Calculated properties

crystal & symmetry & theory & remark & ΔH$_f$ [eV per atom] \\
\hline
Ge5As & C2/m & GGA-PBEsol & - & 0.14 \\
Ca$_2$LaIr & Pnma, orthorhombic & vdW-DF-cx & - & -0.34 \\
Y$_3$Sc$_3$In$_2$N$_8$ & P2/m, monoclinic & r²SCAN & - & -1.53 \\
RbAgI2 & I-4m2 & GGA-PBEsol & - & -0.99 \\
ZnInNO & Pmc21 & SCAN+rVV10 & doubtful: it includes the strain energy of another functional's geometry & -0.85 \\
CaZn$_3$Ga & I4mm, tetragonal & SCAN+rVV10 & doubtful: it includes the strain energy of another functional's geometry & -0.35 \\
Ti2C & P-3m1 & vdW-DF3-opt2 & doubtful: it includes the strain energy of another functional's geometry & -0.68 \\
SrLaCuSe$_3$ & P2$_1$/m, monoclinic & HSE & - & -1.79 \\
LuIn$_5$C$_3$At$_6$ & P31m, trigonal & r2SCAN+D3(BJ) & - & 0.00 \\
RbSnInCl$_6$ & P312, trigonal & r2SCAN+D3(BJ)+SOC & doubtful: it includes the strain energy of another functional's geometry & -1.55 \\
TiNiP & Pnma & HSE & doubtful: it includes the strain energy of another functional's geometry & -1.18 \\
NbRuSi & P-62m, hexagonal & HSE & doubtful: it includes the strain energy of another functional's geometry & -0.81 \\